When the reaction O-[C4H11Si]* + MoO2Cl2 → O-MoOCl2(O[C4H11Si])* at a full inhibitor layer of butylsilane (bound by SiH3(nBu) + H* → SiC4H11* + H2; 2.7 per nm²), less one molecule per cell, on a-Al2O3 with an OH site density of 7.2 sites/nm² (surface cell area 1.11 nm², p = 10 Pa) is calculated with transition-state theory on rev-vdW-DF2//r²SCAN+rVV10 (remark: not checked against measurements; an unconfirmed saddle; one patch of a glass that a learned potential made; the product can fall back, so it assumes a further step that takes 1 s; the slab has a lower form; the top may be a constrained point on the way into the layer; with estimated vibrations), the log10 of the net rate per site in s⁻¹ at 250 °C, ignoring competing reactions is -6.0, the log10 of the net rate per site in s⁻¹ at 400 °C, ignoring competing reactions is -7.9 and the log10 of the net rate per site in s⁻¹ at 550 °C, ignoring competing reactions is -9.1.
When bis(cyclopentadienyl)dimethylhafnium adsorbed on a full inhibitor layer of acetic acid (bound by AcOH → C2H3O2* + ½ H2; 7.6 per nm²) on bare Ru(0001) surface (lateral cell area: 1.57 nm²) is calculated with rev-vdW-DF2//r²SCAN+rVV10 (remark: not checked against measurements), the adsorption energy for molecular (undissociated) adsorption, negative if favorable is -0.40 eV.
When the reaction Hf(NMe2)4 → Hf(NMe2)3* + NMe2* (Hf(NMe2)4 = tetrakis(dimethylamido)hafnium) at a full inhibitor layer of isopropanol (bound by iPrOH → C3H7O* + ½ H2; 3.4 per nm²), less one molecule per cell, on bare Cu(111) (1.48 nm² cell) is calculated with r²SCAN+rVV10 (remark: not checked against measurements; the inhibitors move aside, over an unknown barrier), the reaction energy from the separated reactants to the adsorbed products is -0.02 eV.
When the reaction FC6H4NH2* → FC6H4NH2 at a full inhibitor layer of FC6H4NH2 (bound by FC6H4NH2 + OH* → C6H5NF* + H2O; 3.3 per nm²) on amorphous HfO2 with 6.7 OH per nm² (1.19 nm² cell) is calculated with transition-state theory on HSE06-D3(BJ)//r²SCAN+rVV10 (remark: r2SCAN+rVV10 missed its lab check on layers' densities and losses; one patch of a glass that a learned potential made; the saddle may be that of another motion), the Arrhenius activation energy of the forward reaction at 250 °C is 0.40 eV, the log10 of the forward rate coefficient in s⁻¹ at 250 °C is 9.5 and the log10 kr (reverse reaction, kr in s⁻¹) at 250 °C is 9.3.
When the reaction HfCl4 → HfCl3* + Cl* at a full inhibitor layer of ethanethiol (bound by EtSH → C2H5S* + ½ H2; 6.1 per nm²), less one molecule per cell, on bare W(110) surface (surface cell area 1.48 nm², p = 10 Pa) is calculated with transition-state theory on r²SCAN+rVV10 (remark: not checked against measurements; from a constrained structure, not a true saddle; the top may be a constrained point on the way into the layer; the top of the way in, as none of the reaction's own was located; with estimated vibrations), the Arrhenius activation energy at 250 °C, relative to the adsorbed state is 0.27 eV, the log10 of the prefactor of the reaction from the adsorbed state in s⁻¹ at 250 °C is 11.6, the log10 of the forward rate constant from the adsorbed state (s⁻¹) at 250 °C is 9.0 and the log10 of the forward rate per site in s⁻¹ at 250 °C, ignoring the reverse reaction is 0.7.
When the reaction Ru(EtCp)2 → C14H17Ru* + H* (by C-H scission, on the surface's metal atoms; Ru(EtCp)2 = bis(ethylcyclopentadienyl)ruthenium) at a full inhibitor layer of (dimethylamino)trimethylsilane (bound by SiMe3(NMe2) → SiC5H14N* + ½ H2; 2.0 per nm²) on clean β-Mo2N-type tetragonal W2N(001) (lateral cell area: 1.46 nm²) is calculated with r²SCAN+rVV10 (remark: its electronic state is in doubt; the slab has a lower form), the dTS(C–H), reacting atoms is 1.44 Å, the dTS(H–W), reacting atoms is 3.40 Å and the dTS(C–W), reacting atoms is 2.40 Å.
We ran optB88-vdW//r²SCAN+rVV10 on the reaction Ge-H* + B2H6 → Ge-B2H5* + H2 on (2×1)-reconstructed Si0.5Ge0.5(100) with each dimer atom capped by one H (lateral cell area: 1.22 nm²) (remark: not checked against measurements; one random arrangement of the alloy; other bonds change too) and found that its reaction energy from the separated reactants to the adsorbed products is -0.15 eV, its overall energy change of reaction from isolated reactants to isolated products is -0.08 eV and its product desorption energy is 0.07 eV.
When the reaction MoOCl3* + H2 → MoHCl3(OH)* on hydroxylated monoclinic ZrO2(-111), with 4.5 bridging OH per nm², carrying the product of O-H* + MoOCl4 → O-MoOCl3* + HCl (1.33 nm² cell, gas at 10 Pa) is calculated with transition-state theory on r²SCAN+rVV10 (remark: not checked against measurements; with estimated vibrations), the log10 of the prefactor of the reaction from the adsorbed state in s⁻¹ at 250 °C is 11.5 and the log10 of the forward rate constant from the adsorbed state (s⁻¹) at 250 °C is -7.7.
We ran rev-vdW-DF2//r²SCAN+rVV10 on the reaction Ru(EtCp)2 → RuC14H17* + H* (Ru(EtCp)2 = bis(ethylcyclopentadienyl)ruthenium) at a full inhibitor layer of (dimethylamino)trimethylsilane (bound by SiMe3(NMe2) → SiC3H9* + C2H6N*; 0.7 per nm²) on dried amorphous SiO2, with strained, exposed Si and 1.4 free OH per nm² (1.45 nm² cell) (remark: not checked against measurements; one patch of a glass that a learned potential made; the slab has a lower form) and found that its reaction energy from the separated reactants to the adsorbed products is -0.04 eV.
We ran r²SCAN+rVV10 on the reaction Hf(NMe2)4 → C8H23HfN4* + H* (by C-H scission, on the surface's metal atoms; Hf(NMe2)4 = tetrakis(dimethylamido)hafnium) at a full inhibitor layer of 3-hexyne (bound by hexyne → C6H9* + ½ H2; 3.2 per nm²) on bare cubic TaN(100), distorted (1.54 nm² cell) (remark: the ideal slab's distortion is peculiar to this cell) and found that its Bader partial charge on the reacting C atom in the transition-state structure is 0.61 e and its Bader partial charge on the reacting H atom in the transition-state structure is -0.35 e.
When the reaction O-[C5H13O2Si]* + MoO2Cl2 → O-MoO2Cl* + [C5H13O2Si]Cl at a full inhibitor layer of trimethoxy(propyl)silane (bound by Si(nPr)(OMe)3 + H* → SiC5H13O2* + CH4O; 2.0 per nm²) on amorphous WO3 with 4.1 OH per nm² (a model of tungsten's native oxide) (1.46 nm² cell, gas at 10 Pa) is calculated with transition-state theory on r²SCAN+rVV10 (remark: not checked against measurements; an unconfirmed saddle; one patch of a glass that a learned potential made; with estimated vibrations), the log10 of the prefactor of the reaction from the adsorbed state in s⁻¹ at 400 °C is 13.2 and the log10 of the forward rate constant from the adsorbed state (s⁻¹) at 400 °C is 0.2.
When HfCl4 adsorbed on a full inhibitor layer of butanethiol (bound by BuSH + OH* → C4H9S* + H2O; 5.8 per nm²) on OH-terminated hexagonal La2O3(0001) at a coverage of 10.0 OH nm⁻² (surface cell area 1.20 nm², p = 10 Pa) is calculated with transition-state theory on r²SCAN+rVV10 (remark: not checked against measurements; the slab has a lower form; the surface has many forms, and lower ones may exist; with estimated vibrations), the log10 of the equilibrium fractional coverage of the molecular (non-dissociated) precursor state at 250 °C, ignoring its reactions is -10.1.
When the reaction Ru(EtCp)(NC4H4) → Ru(NC4H4)* + EtCp* (Ru(EtCp)(NC4H4) = (ethylcyclopentadienyl)(pyrrolyl)ruthenium) on pristine TiN(100) (lateral cell area: 1.16 nm²) is calculated with rev-vdW-DF2//r²SCAN+rVV10 (remark: r2SCAN+rVV10 missed its lab check on barriers; crowded by its periodic images), the saddle-point energy relative to the isolated reactants is 0.23 eV and the greatest barrier out of a local minimum on the reaction path is 2.54 eV.
We ran transition-state theory on HSE06-D3(BJ)//r²SCAN+rVV10 on tetrakis(dimethylamido)hafnium adsorbed on a full inhibitor layer of octylphosphonic acid (bound by OctPO3H2 + NH2* → PC8H18O3* + NH3; 4.3 per nm²), less one molecule per cell, on NH2/NH-terminated amorphous Si3N4 (4.3 NH2/nm², 4.3 NH/nm²) (lateral cell area: 1.16 nm²) (remark: not checked against measurements; one patch of a glass that a learned potential made; the reference layer relaxed to a lower form; the slab has a lower form; with estimated vibrations) and found that its common logarithm of k_des in s⁻¹ for the molecularly adsorbed species leaving intact at 150 °C is 12.5.
When MoO2Cl2 adsorbed on a full inhibitor layer of butanethiol (bound by BuSH → C4H9S* + ½ H2; 5.0 per nm²) on Mo(110), with half a layer of O in threefold hollows (2×1) (1.82 nm² cell, gas at 10 Pa) is calculated with transition-state theory on r²SCAN+rVV10 (remark: not checked against measurements; with estimated vibrations), the log10 of the equilibrium fractional coverage of the molecular (non-dissociated) precursor state at 400 °C, ignoring its reactions is -7.9.
When the reaction Mo(C6H6)(C6H6·H)* + H2 → MoH(C6H6)* + C6H6·H2 on amorphous Ta2O5 with 4.7 OH per nm², carrying the product of O-H* + Mo(C6H6)2 → O-Mo(C6H6)(C6H6·H)* (1.27 nm² cell, gas at 10 Pa) is calculated with transition-state theory on ωB97M-V//r²SCAN+rVV10 (remark: not checked against measurements; one patch of a glass that a learned potential made; the slab has a lower form; with estimated vibrations), the kB T² d ln k_des/dT for the gaseous product at 250 °C is 1.98 eV and the log10[k_des(product) (s⁻¹)] at 250 °C is -0.2.
We ran rev-vdW-DF2//r²SCAN+rVV10 on the reaction Ru(tmm)(CO)3 → Ru(tmm)(CO)2* + CO* (Ru(tmm)(CO)3 = tricarbonyl(trimethylenemethane)ruthenium) at a full inhibitor layer of butanal (bound by butanal → C4H7O* + ½ H2; 6.1 per nm²), less one molecule per cell, on bare Co(0001) surface (lateral cell area: 1.47 nm²) (remark: not checked against measurements; from a constrained structure, not a true saddle; the inhibitors move aside, over an unknown barrier; the reference layer relaxed to a lower form; the top may be a constrained point on the way into the layer) and found that its saddle-point energy relative to the isolated reactants is 2.41 eV and its increase in TS energy caused by the inhibitor, relative to the uninhibited surface, each at its best site is 4.82 eV.
When the reaction MoF5* + H2 → MoHF4* + HF on disordered RuO2 layer on Ru(0001), with 3.8 OH per nm² (a model of ruthenium's native oxide), carrying the product of O-H* + MoF6 → O-MoF5* + HF (lateral cell area: 1.57 nm²) is calculated with rev-vdW-DF2//r²SCAN+rVV10 (remark: not checked against measurements; its electronic state is in doubt; one patch of a glass that a learned potential made; the precursor's own reaction is doubtful; the product isn't quite the equation's), the reaction energy from the separated reactants to the adsorbed products is 1.09 eV and the overall energy change of reaction from isolated reactants to isolated products is 1.13 eV.
We ran r²SCAN+rVV10 on the reaction Ru(tmm)(CO)3 → C7H5O3Ru* + H* (by C-H scission; Ru(tmm)(CO)3 = tricarbonyl(trimethylenemethane)ruthenium) at a full inhibitor layer of pyridine (bound by pyridine → C5H4N* + ½ H2; 4.2 per nm²), less one molecule per cell, on bare Pt(111) surface (lateral cell area: 1.67 nm²) (remark: the inhibitors move aside, over an unknown barrier) and found that its dTS(C–H), reacting atoms is 1.58 Å, its dTS(H–Pt), reacting atoms is 1.60 Å and its dTS(C–Pt), reacting atoms is 2.22 Å.
We ran transition-state theory on HSE06-D3(BJ)//r²SCAN+rVV10 on the reaction Ru(EtCp)2 → Ru(EtCp)* + EtCp* (with further changes of bonds; Ru(EtCp)2 = bis(ethylcyclopentadienyl)ruthenium) on Ge(100)-2×1:H, with a single H on every dimer atom (surface cell area 1.28 nm², p = 10 Pa) (remark: r2SCAN+rVV10 missed its lab check on sticking probabilities; a lower path may exist; other bonds change too; with estimated vibrations) and found that its log10 of the net rate per site in s⁻¹ at 150 °C, ignoring competing reactions is -30.8, its log10 of the net rate per site in s⁻¹ at 250 °C, ignoring competing reactions is -24.8, its log10 of the net rate per site in s⁻¹ at 350 °C, ignoring competing reactions is -20.8 and its log10 of the net rate per site in s⁻¹ at 450 °C, ignoring competing reactions is -17.8.
When the initial uptake of (2,4-dimethylpentadienyl)(ethylcyclopentadienyl)ruthenium with no inhibitor on amorphous WO3 surface (4.1 OH nm⁻²) representing the native oxide on W compared with the amorphous SiO2 surface (4.1 OH nm⁻²) (P_prec = 10 Pa) is calculated with transition-state theory on optB88-vdW//r²SCAN+rVV10 (no better than guessing on published processes) (remark: r2SCAN+rVV10 missed its lab check on sticking probabilities; first steps on ideal surfaces, not a film's selectivity; one patch of a glass that a learned potential made; the limits are for a further step that takes 1 s or no time; the slab has a lower form; this approach missed its lab check on selectivity; uptake on SiO2 is rough), the lower bound of log10 of the oxidized-W-to-SiO2 uptake-rate ratio at 150 °C is 0.0 and the upper estimate of the log10 relative uptake rate, surface-oxidized W versus SiO2, at 150 °C is 4.2.
When the reaction Hf(MeCp)2Me(OMe) → Hf(MeCp)2(OMe)* + Me* (Hf(MeCp)2Me(OMe) = methoxo(methyl)bis(methylcyclopentadienyl)hafnium) on pristine NiAl(110) (lateral cell area: 0.92 nm²) is calculated with r²SCAN+rVV10, the Bader partial charge on the reacting Ni atom in the transition-state structure is -1.32 e, the Bader partial charge on the reacting Hf atom in the transition-state structure is 2.08 e and the Bader partial charge on the reacting C atom in the transition-state structure is -0.30 e.
When the reaction Ru(tmm)(CO)3 → Ru(tmm)(CO)2* + CO (Ru(tmm)(CO)3 = tricarbonyl(trimethylenemethane)ruthenium) at a full inhibitor layer of butylphosphonic acid (bound by BuPO3H2 + OH* → PC4H10O3* + H2O; 3.4 per nm²) on amorphous MoO3 with 4.1 OH per nm² (a model of molybdenum's native oxide) (1.46 nm² cell) is calculated with HSE06-D3(BJ)//r²SCAN+rVV10 (remark: not checked against measurements; from a constrained structure, not a true saddle; one patch of a glass that a learned potential made), the saddle-point energy relative to the isolated reactants is 1.99 eV, the activation energy Ea referenced to the adsorbed state is 2.51 eV and the increase in TS energy caused by the inhibitor, relative to the uninhibited surface, each at its best site is 0.96 eV.